{"compound": "TS1 (GaCl₂(H₂O)-OGa(OH)₂(H₂O) + H₃PO₄, Ga–O cleavage, Ga₂O₃ cluster model, aq.)", "system": "3 further explicit waters, etchant at 1 mol/L, a path on which the metal first binds the new group; at this point: Ga-O forms", "method": "ωB97M-V/SMD//B3LYP-D4", "WBI of the Ga–O bond to the leaving group": 0.51, "IAO-derived charge of the gallium center [e]": 1.05, "charge of the departing O atom in the intrinsic atomic orbital basis [e]": -0.81, "Wiberg bond index of the forming Ga–O bond": 0.17}
{"compound": "the second intermediate in the aqueous cleavage of the Ga-O bond of GaCl2(H2O)-OGa(OH)2(H2O) (a cluster model of Ga2O3) by HF2⁻", "system": "3 further explicit waters, etchant at 1 mol/L, a path on which the metal first binds the new group; at this point: with the bond whole and a new group other than water on the metal", "method": "ωB97M-V/SMD//B3LYP-D4", "WBI of the Ga–O bond to the leaving group": 0.37, "IAO-derived charge of the gallium center [e]": 1.07, "charge of the departing O atom in the intrinsic atomic orbital basis [e]": -0.82}
{"compound": "first transition state in the aqueous cleavage of the Ga-O bond of Ga(OH)2(H2O)-OSn(OH)3 (a cluster model of an oxide of In, Ga, Zn or Sn, such as IGZO or ITO) by HF", "system": "3 further explicit waters, etchant at 1 mol/L, a path on which the metal first binds the new group; at this point: Ga-F forms and 3 H transfers", "method": "ωB97M-V/SMD//B3LYP-D4", "WBI of the Ga–O bond to the leaving group": 0.46, "IAO-derived charge of the gallium center [e]": 1.35, "charge of the departing O atom in the intrinsic atomic orbital basis [e]": -0.83, "Wiberg bond index of the forming Ga–F bond": 0.18}
{"compound": "intermediate 2 of the H₃O⁺-assisted Ga-O bond cleavage of Ga(OH)F(H₂O)-OGa(OH)₂(H₂O), a cluster model of Ga₂O₃, by HF in water", "system": "3 further explicit waters, etchant at 1 mol/L, its parts already together, a path on which the metal first binds the new group; at this point: with the bond whole and a new group other than water on the metal", "method": "ωB97M-V/SMD//B3LYP-D4", "WBI of the Ga–O bond to the leaving group": 0.21, "IAO-derived charge of the gallium center [e]": 1.40, "charge of the departing O atom in the intrinsic atomic orbital basis [e]": -0.64}
{"compound": "TS for cleavage of the Ga-O bond of the Ga₂O₃ cluster model GaCl₂(H₂O)-OGa(OH)₂(H₂O) by acid hydrolysis with aqueous H₃O⁺", "system": "3 further explicit waters, etchant at 1 mol/L, hydrolysis; at this point: Ga-O breaks", "method": "ωB97M-V/SMD//B3LYP-D4", "WBI of the Ga–O bond to the leaving group": 0.06, "IAO-derived charge of the gallium center [e]": 1.06, "charge of the departing O atom in the intrinsic atomic orbital basis [e]": -0.85}